Calculated properties

In5Al [Fmmm, No. 69] | BEEF-vdW | DOS within ~0.4 eV of EF: 0.464 states/eV per atom
rutile GeO2, selenium dopant on a germanium site (Se_Ge), Se doping level: 6.25% | HISS | calculated widest DOS gap near the Fermi level EF: 3.943 eV | calculated electronic gap between occupied and empty levels: 3.943 eV; vs experiment: undoped GeO2 (rutile, P42/mnm): band gap = 4.68 eV
YbPdZn, (001) slab, ~8 Å thick | TM | DOS within ~0.2 eV of EF: 0.468 states/eV per atom
ZnAu2F8 [P21/c, No. 14], silver dopant on a zinc site (Ag_Zn), 1/4 substitution | r²SCAN | unit-cell edge length a: 5.562 Å | unit-cell parameter b: 5.472 Å | unit-cell parameter c: 10.97 Å | average bond length at the dopant site (6 nearest neighbors): 2.232 Å | volumetric strain based on volume per atom: 1.626 %
Zr4CoPd [P4/mcc, No. 124] | PET-OMat-S (machine-learned potential) | compression modulus: 115 GPa
AgInSn2 [P4/mmm, No. 123], lead dopant on a silver site (Pb_Ag), 1/9 substitution | r2SCAN+SOC (remark: doubtful: it includes the strain energy of another functional's geometry) | substitution energy: 0.30 eV
ordered In0.625Ga0.375As [P3m1, No. 156], neutral antisite arsenic on the gallium sublattice (As_Ga), cell size N_atoms = 32 | vdW-DF2 | calculated electronic gap between occupied and empty levels: 0.000 eV
Zr2CoNi [P21/m, No. 11], (0 1 0) face, 4.0-Å-thick slab | LDA | E_vac − EF: 4.17 eV
ordered Cd0.8Zn0.2Te [I-4, No. 82] | N12-SX | calculated Eg^dir: 1.580 eV; vs experiment: Cd0.8Zn0.2Te (alloy, F-43m): optical gap = 1.57 eV (300 K, transmission cut-on energy, optical transmission)
monoclinic Nb6C5, bismuth dopant on a niobium site (Bi_Nb) (site 2 of 2), 1/18 substitution | r2SCAN+SOC (remark: doubtful: it includes the strain energy of another functional's geometry) | substitution energy: 7.31 eV
HfPt2O6 [P-31m] | r2SCAN+D3(BJ) | calculated bandgap energy: 2.05 eV
Ca2Pd6Sb [C2/m, No. 12], cobalt dopant on a palladium site (Co_Pd) (10-fold site), 1/24 substitution | GGA-PBEsol | DOS within ~0.4 eV of EF: 0.528 states/eV per atom | spin polarization near the Fermi level: -9.77 % | net magnetic moment of the simulation cell (spin only): 1.33 μB | maximum site-projected spin moment: 1.362 μB
Ca2TeO5 [C2/c, No. 15], neutral antisite tellurium on the calcium sublattice (Te_Ca), cell size N_atoms = 32 | r²SCAN | mean radial displacement of the defect's first coordination shell (positive outward): 0.086 Å | maximum host-atom displacement: 0.328 Å
WNi2 [Immm] | HISS | DOS within ~0.2 eV of EF: 0.367 states/eV per atom | avg. Fermi velocity vF: 6.688 10⁵ m/s
Y5SbBi4 [I4/m], (100) surface, 9.8 Å film | HSE (remark: doubtful: this k-mesh is coarse for a metal) | VBM depth below vacuum: 4.18 eV
4M-YSeF | HSE | calculated widest DOS gap near the Fermi level EF: 3.056 eV | calculated electronic gap between occupied and empty levels: 3.056 eV
Mg4Au2Ag3 [P-3m1, No. 164], neutral gold vacancy defect (Vac_Au), 36 atoms per supercell, pure elements as reference | vdW-DF-cx (remark: doubtful: it includes the strain energy of another functional's geometry) | defect formation enthalpy ΔHf: 1.80 eV
ordered TaTi3Si2.5Ge1.5 [Pm, No. 6] | rev-vdW-DF2 | DOS within ~0.4 eV of EF: 0.594 states/eV per atom
AmI2 [P21/c, No. 14] | r2SCAN+SOC | calculated bandgap energy: 0.33 eV
Ni5PtAl2 [I4/mmm, No. 139] | GGA-PBEsol | ΔHf: -0.50 eV per atom
La3Cu [Imm2, No. 44], (1 0 0) face, 3.6-Å-thick slab | GGA-PBEsol | E_vac − EF: 2.96 eV
AgRa2ReS4O2 [I4/mmm, No. 139] | OFR2 | DOS within ~0.4 eV of EF: 0.346 states/eV per atom
CoPdGe4 [R-3m, No. 166], iridium dopant on a cobalt site (Ir_Co), 1/4 substitution | r2SCAN-L (remark: doubtful: it includes the strain energy of another functional's geometry) | substitution energy: -0.27 eV
La2AuCu2 [P4/mbm], Co substituting for Cu, 1 in 12 | GGA-PBEsol | substitution energy: 0.00 eV